Computed values

| Crystal | Symmetry | System | Theory | Remark | Result |
|---|---|---|---|---|---|
| MgNaBO3 | C2/c, no. 15 | point defect V_O⁰ (5-fold site), 36-site supercell, all Δμ = 0 relative to the elemental phases | SCAN | doubtful: it includes the strain energy of another functional's geometry | defect formation energy 6.9 eV |
| Sn6GaAlZr10 | P-31m, no. 162 | - | WC | - | DOS near EF (about ±0.4 eV) 0.625 states/eV per atom |
| Fe2PBr | P4mm, no. 99 | 2D form, thickness of 3 layers | rev-vdW-DF2 | - | net magnetic moment μ 1.1 Bohr magnetons per atom |
| PbSnS2 | R-3m | (10-10) surface, 8.3 Å film | PBEsol | - | valence band maximum below the vacuum level 4.6 eV |